Crystal; Symmetry; Case; Functional; Density of states within about 0.2 eV of the Fermi level [states/eV per atom]
tetragonal GaAl4Pt; P4/mmm; with the lattice vectors of PtAl4Si; BEEF-vdW; 0.281